DFT results

Calculations on trigonal zinc silicon nitride in P3m1, No. 156 with PBE yield a m_h* (harmonic average over directions) of 0.627 m_0, an isotropic shear modulus μ (Hill approximation) of 83.24 GPa, a Hill-averaged Young's modulus of 211.8 GPa, an elastic stiffness coefficient c11 of 268.4 GPa and an elastic stiffness coefficient c12 of 96.58 GPa.